First-principles data

formula & symmetry & case & method & result \\
\hline
Ca7GeNb8F48 & R3m & - & HSE06 hybrid DFT & calculated E_g 1.83 eV \\
Mn-Fe-Co compound MnFe3Co4 & R-3m & - & r2SCAN meta-GGA & volume per atom 11.5 Å³/atom \\
spinel Ni2GeO4 & - & - & r2SCAN+U+rVV10 & shear modulus 92 GPa; Young's modulus 240 GPa \\
ordered Mg0.4Cd0.2Zn0.4S & Pmm2 & carriers: holes & HSE06 with spin-orbit coupling where it matters, averaged at 300 K, over all directions & average effective mass of holes with the HSE06 hybrid functional 0.69 m_e \\
LiCuO2 (lithium copper oxide) & C2/c & - & r2SCAN+U & shear modulus 56 GPa; Young's modulus 138 GPa \\
Co-Rh-Zn compound CoRh2Zn & P4/mmm & - & r2SCAN meta-GGA & density ρ 10.40 g cm⁻³; formation energy ΔE_cp relative to the most competing phases 18 meV atom⁻¹; cohesive energy (E_coh) 4.48 eV/atom; DOS at E_F 0.64 per eV per atom \\
MgGa2GeP4 & Pmn21 & - & HSE06 hybrid DFT & calculated E_g^dir 2.18 eV; calculated E_gap with SO coupling 2.05 eV \\
LiVO2(OH)2 & P21 & - & r2SCAN+D4 & ΔE_f -1.95 eV/atom \\